Computed values

1. monoclinic Mo3Si3C5 (Cm): DFT (PBEsol) mean distance from the Mo site to its 9 nearest neighbours 2.443 Å